Ag2GeTe3 (Imm2) by r2SCAN+rVV10 => shear modulus μ 12.5 GPa, E-modulus 34.4 GPa, Poisson ratio (ν) 0.38, density ρ 6.03 g/cm3, inverse volume compressibility 46.7 GPa, Ranganathan–Ostoja-Starzewski anisotropy index 1.2
CaNiMoO(PO4)2 (Pnma) by r2SCAN+U => shear modulus μ 42.2 GPa, E-modulus 108 GPa, Poisson ratio (ν) 0.28, density ρ 3.83 g/cm3, inverse volume compressibility 72.3 GPa, Ranganathan–Ostoja-Starzewski anisotropy index 1.7